Calculated properties

At the r2SCAN+rVV10 level, Nb₂PS₁₀ in P2₁2₁2, #18 shows a m*_DOS,h of 6.1 m₀, a VB effective density of states at 300 K of 3.8e+20 cm⁻³ and an E(VB) − E(VB−1) of 0.00 eV.

According to r2SCAN, YMgPd5P2 in P4/mmm has an incompressibility of 145 GPa.

At the r2SCAN level, Ni₂Pt₃ in P1̄, #2 shows a calculated band-gap energy of 0.00 eV.

At the r2SCAN+rVV10 level, Br₈CeCsHg₂ in P1̄, #2 shows an average Bader volume of Cs of 40.1 Å³, an average Bader volume of Ce of 20.8 Å³, an average Bader volume of Hg of 23.8 Å³ and an average Bader volume of Br of 38.5 Å³.

According to r2SCAN, AuGe₂Sr₂ in C2/m, #12 has a L* value of 70, a CIELAB a* of -2, a CIELAB b* of -5 and a chroma (C*ab) of 6.

At the r2SCAN level, Ag₄MgSn₂Sr in R3̄m, #166 shows a Mg quadrupolar coupling magnitude of 0.641 MHz, a highest Mg NQR frequency of 0.192 MHz, an electric field gradient Vzz at Sn of 4.99 ×10²¹ V/m² and a quadrupole asymmetry parameter for tin of 0.00.

At the r2SCAN level, Ag₂Sr₃ in P4/mbm, #127 shows a n(Ag 4d) per atom summed over filled states of 9.9 and a band center ε_4d − EF of occupied Ag states of -4.94 eV.

According to r2SCAN, the Mössbauer signal from 119Sn nuclei in BiPd₈Sn₂ in C2/m, #12 has a Sn IS vs. CaSnO₃ or SnO₂ of 1.57 mm/s, a Mössbauer quadrupole splitting of tin of -0.82 mm/s, an electric field gradient Vzz at Sn of 9.12 ×10²¹ V/m² and a quadrupole asymmetry parameter for tin of 0.74.

According to r2SCAN shifted to the HSE06 gap, O₆PtRa₂Th in Fm3̄m, #225 has a long-wavelength refractive index of 2.18, an ion-clamped dielectric constant of 4.76, an index of refraction at 589 nm of 2.24, an Abbe number of 29, a threshold energy for direct absorption of 1 per micrometer of 4.71 eV and a calculated absorption edge offset above Eg of 0.79 eV.

According to r2SCAN, CY₃ in R3̄m, #166 has a ħω_p of 1.27 eV, an RMS Fermi velocity of 1.95 ×10⁵ m/s, a ρλ of 65.8 ×10⁻¹⁶ Ω m², a plasma frequency along the direction where it is lowest of 1.14 eV, a Drude plasma energy (maximum over directions) of 1.50 eV and a product of resistivity and electron mean free path along the most favourable axis of 49.4 ×10⁻¹⁶ Ω m².

According to r2SCAN, AgNi₅Zn₆ in Cmmm, #65 has a L* value of 78, a CIELAB a* of 0.00, a CIELAB b* of 13 and a chroma (C*ab) of 13.

According to r2SCAN, Si₃TiV₄ in I4/mcm, #140 has a ΔEf of -0.59 eV per atom.